monoclinic Ag3As2O8 (P2_1/c); r2SCAN; net spin moment: 0.08 Bohr magnetons per atom
cubic HfSc7 (Fm-3m); r2SCAN; net spin moment: 0.39 Bohr magnetons per atom
tetragonal Au5HfMg4 (P4/mmm); r2SCAN; net spin moment: 0.05 Bohr magnetons per atom
orthorhombic MnSbSe5Sr2 (Cmc2_1); r2SCAN+rVV10; net spin moment: 0.45 Bohr magnetons per atom
rhombohedral Co15Cr2Y2 (R-3m); r2SCAN; net spin moment: 1.22 Bohr magnetons per atom
tetragonal AcCoFeSi2 (I-4m2); r2SCAN; net spin moment: 0.00 Bohr magnetons per atom
tetragonal CoIn3Pd12 (P4/mmm); r2SCAN; net spin moment: 0.00 Bohr magnetons per atom
orthorhombic Ni2Sc5Y (Cmcm); r2SCAN; net spin moment: 0.00 Bohr magnetons per atom
BaSr7CoFe7O24 (R3m); r2SCAN+U; net spin moment: 0.78 Bohr magnetons per atom
ZrTiMn (Imma); r2SCAN; net spin moment: 0.33 Bohr magnetons per atom
monoclinic CaF6Rh (C2/m); r2SCAN; net spin moment: 0.00 Bohr magnetons per atom
orthorhombic CeMnRbSe3 (Cmcm); r2SCAN+rVV10; net spin moment: 0.00 Bohr magnetons per atom